The (11-20) surface of CuAlF6 [R-3] (7.3 Å film) was studied in HSE06, where its electron affinity equals 9.70 eV. Within r²SCAN, orthorhombic MgCdHf₂Bi₂ [Cmcm] is found to have a volume of 24.5 Å³/atom. Within r2SCAN+D3(BJ), Zn at the Au position (site 2 of 2) in tetragonal Sc₅ZrAu₄ [P4/mmm] (1 in 16) is found to have a density of states within about 0.4 eV of the Fermi level of 0.819 states/eV per atom. Within r2SCAN+SOC, the (100) tetragonal SrMg₂PtGa surface [I4mm] (6.6 Å film) is found to have a work function of 3.37 eV.